Crystal	Space group	Case	Theory	Remark	Result
Si(100)(2×1)-Cl, one Cl atop each dimer atom	-	etch step (*Si)2SiCl2 + HCl(g) → (*Si)SiCl3 + *SiH (HCl breaking the Si-Si back bond; once the site has reacted with 1 HCl), 1.18 nm² cell	transition-state theory on RPBE//r2SCAN+rVV10	r2SCAN+rVV10 missed its lab check on barriers; includes the strain of a crowded layer	log10 of the rate per vacant site in s⁻¹ for barrier crossing from the gas phase, 1 Torr and 25 °C -35.8; log10 of the rate per vacant site in s⁻¹ for barrier crossing from the gas phase, 1 Torr and 250 °C -19.4; log10 of the rate per vacant site in s⁻¹ for barrier crossing from the gas phase, 1 Torr and 600 °C -10.5
3R-InSe	-	substitutional hydrogen on the selenium site, on the 3a site with 3 In neighbours at a mean 2.65 Å	r2SCAN+rVV10 with HSE06 band edges	such peaks were too low in GaN; this method missed its lab check on levels	peak photon energy emitted if hole capture by the -1 charge state is radiative 0.35 eV
cubic ScAl<sub>3</sub>	Pm-3m	substitutional tantalum on the scandium site	optB86b-vdW on r2SCAN geometries	not checked against measurements	dissolution energy of Ta with elemental bulk Ta and Sc as reference states 1.21 eV
solid HfF<sub>4</sub>	C2/c	etch reaction HfF4(s) + HCOOH(g) → HfF3(HCOO)(g) + HF(g)	HSE06-D3(BJ)//r2SCAN+rVV10	only r2SCAN+rVV10 has a lab check's verdict	overall reaction energy per removed atom 2.58 eV
reaction Ru(C2H5)Cp(CO)2* → Ru(CH3CH)Cp(CO)2* + H* on Ru(0001) precovered with 5.0 O per nm²	-	1.59 nm² cell	harmonic transition-state theory on RPBE//rev-vdW-DF2	may be too fast, as any rise to the separated fragments isn't counted; the reactant is unbound in this method, so this means little	log10 k<sub>f</sub>(200 °C) in s⁻¹ 7.2; log10 k<sub>f</sub>(300 °C) in s⁻¹ 8.1; log10 k<sub>f</sub>(400 °C) in s⁻¹ 8.8
amorphous In-Ga-Zn oxide (In:Ga:Zn = 5:1:6)	-	O atom (bonded to 4 Zn; 3.29 Å from the defect) at an O vacancy (charge 0; the missing O was bonded to 2 In and 2 Zn; nearest metals In at 1.4 Å, Zn at 2.2 Å, Zn at 2.6 Å, Zn at 2.6 Å and In at 2.7 Å)	r2SCAN	not checked against measurements; a learned potential made the glass; with the core hole its sign may differ	O 1s binding energy shift in the initial-state approximation, relative to the O mean in the pristine film 0.33 eV; change in the atom's initial-state O 1s binding energy on introducing the defect 0.24 eV
bare copper(111)	-	reaction Ru(EtCp)2 → C14H17Ru* + H* (by C-H scission; Ru(EtCp)2 = bis(ethylcyclopentadienyl)ruthenium) at a full inhibitor layer of methanethiol (bound by MeSH → CH3S* + ½ H2; 6.1 per nm²), 1.48 nm² cell	r2SCAN+rVV10	not checked against measurements; an unconfirmed saddle	apparent barrier (transition state vs. separated reactants) 1.55 eV; energy barrier with respect to the adsorbed state 2.30 eV; shift of the transition-state energy by the inhibitor, inhibited less uninhibited surface, each at its best site 1.59 eV
H-terminated Si(001)-(2×1) with one monolayer of Ge on top, bare only at the reaction site	-	reaction SiH2* → Si* + H2(g) (elimination from an adsorbed fragment; the group's H leaves with one of its own H atoms) bridging neighbouring atoms of two dimers in one row (Ge and Ge), 2.36 nm² cell	rev-vdW-DF2//r2SCAN+rVV10	not checked against measurements	energy change of reaction, final state = separated products 1.00 eV; ΔE(ads. products), pre-desorption reaction energy 0.98 eV; E<sub>des</sub> (product) 0.02 eV
Si-terminated fluorite NiSi2(111) roughened by 0.75 monolayer of its own atoms on random lattice sites	-	mean of 2 samples, cut with its top layer 0.78 Å above the next (Ni) layer, 151 Å² surface cell	PBEsol + Boltzmann transport	the same calculation in r2SCAN missed its lab check on pure metals	complement of the specularity parameter, 1 - p (0 for specular scattering) 0.725; slope of film resistivity versus inverse thickness per surface, thick-film limit 20.55 μΩ cm nm
cubic Y2O3	Ia-3	Zr on Y's site, in its lowest form at each charge	HSE06	not checked against measurements	lowest principal value of the elastic dipole tensor for q = +1, E<sub>F</sub> = E<sub>VBM</sub> (positive = expansive) -7.9 eV; P<sub>2</sub> (principal elastic dipole components ordered P<sub>1</sub> ≤ P<sub>2</sub> ≤ P<sub>3</sub>, positive = expansive), q = +1, E<sub>F</sub> = E<sub>VBM</sub> -6.9 eV; maximum eigenvalue of the elastic dipole tensor P<sub>ij</sub> for q = +1 and E<sub>F</sub> = E<sub>VBM</sub> (positive = expansive) -5.6 eV
H-covered GaN(0001)	-	reaction GeH4(g) + H* → GeH3* + H2(g) (exchange with a surface group; the molecule's H atom bonds to the surface group's H atom, and the rest of the molecule stays on the surface) at a surface Ga atom, H on three top atoms in four, 1.05 nm² cell	ωB97M-V//r2SCAN+rVV10	not checked against measurements	activation energy with respect to the adsorbed reactant 1.50 eV; apparent activation energy (TS relative to the separated reactants) 0.84 eV; E<sub>b</sub>,rev referenced to the adsorbed products 1.51 eV
amorphous HfO<sub>2</sub> with 6.7 OH per 100 Å² of surface	-	reaction O-H* + Hf(NMe2)4 → O-Hf(NMe2)3* + HNMe2 (Hf(NMe2)4 = tetrakis(dimethylamido)hafnium) at a full inhibitor layer of hexanethiol (bound by HexSH + OH* → C6H13S* + H2O; 4.2 per nm²), less one molecule per cell,, 1.19 nm² cell, gas at 10 Pa	transition-state theory on r2SCAN+rVV10	not checked against measurements; an unconfirmed saddle; one patch of a glass that a learned potential made; with estimated vibrations	log10 A (s⁻¹), reaction from the adsorbed state, 250 °C 9.6; log10 of the rate constant from the adsorbed state in s⁻¹ at 250 °C -2.4
OH- and NH-terminated β-Si<sub>3</sub>N<sub>4</sub>(0001) (6.0 OH/nm², 6.0 NH/nm²)	-	reaction O-H* + MoO2(acac)2 → O-MoO2(acac)* + Hacac (MoO2(acac)2 = bis(acetylacetonato)dioxomolybdenum), 1.50 nm² cell, gas at 10 Pa	transition-state theory on rev-vdW-DF2//r2SCAN+rVV10	this method missed its lab check on sticking probabilities; the slab has a lower form	Arrhenius activation energy E<sub>a</sub> with the adsorbed state as initial state, T = 250 °C 0.70 eV; log10 of the rate constant from the adsorbed state in s⁻¹ at 250 °C 5.8; base-10 logarithm of the reverse rate coefficient in s⁻¹ at 250 °C 9.0; log10 of the probability of reaction per gas-surface collision at 250 °C -3.0
gaseous SeI4	-	name: selenium tetraiodide	ωB97M-V without VV10//ωB97X-D3(BJ)	-	permanent electric dipole moment 2.18 D
amorphous InGaZnO<sub>4</sub> generated with a cooling rate of 270 K/ps	-	Ga atom (bonded to 4 O; 1.91 Å from the defect) at an O vacancy (charge +2; the missing O was bonded to 2 In and 1 Ga; nearest metals Ga at 1.9 Å, In at 2.4 Å, In at 2.6 Å, Ga at 3.5 Å and Ga at 3.5 Å)	LAK on r2SCAN geometries	such values missed their lab check; a learned potential made the glass	⁷¹Ga quadrupolar coupling constant C_Q 35.8 MHz
MgO	-	substitutional carbon on the magnesium site, charge -2, 2 unpaired electrons, C relaxed off the site, like an interstitial beside a vacancy, no free-carrier scattering, 1e20 defects/cm³, 300 K, relaxation-time approximation	r2SCAN + T-matrix and Boltzmann transport	this method missed its lab check on dopants that give free carriers; the defect's scattering is probably a little low; leaves out scattering by the defect's spin or reorientation	frequency at which the cumulative κ<sub>L</sub> reaches 50% of its total 6.1 THz; phonon mean free path (MFP) at which cumulative κ reaches 50% of the total 20 nm